Ba2SrMoO6 in P21/c by DFT (r2SCAN) -> average net Bader charge per Ba atom 1.60 e, average net Bader charge per Sr atom 1.58 e, average net Bader charge per Mo atom 2.89 e, average net Bader charge per O atom -1.28 e
tetragonal MgIn4Sn4 in I4/mmm by DFT (r2SCAN) -> average net Bader charge per Mg atom 1.44 e, average net Bader charge per In atom 0.04 e, average net Bader charge per Sn atom -0.41 e
tetragonal Ni3PdPt12 in P4/mmm by DFT (r2SCAN) -> average net Bader charge per Ni atom 0.56 e, average net Bader charge per Pd atom 0.17 e, average net Bader charge per Pt atom -0.16 e
tetragonal NiRh5Zn4 in P4/mmm by DFT (r2SCAN) -> average net Bader charge per Ni atom 0.31 e, average net Bader charge per Rh atom -0.43 e, average net Bader charge per Zn atom 0.46 e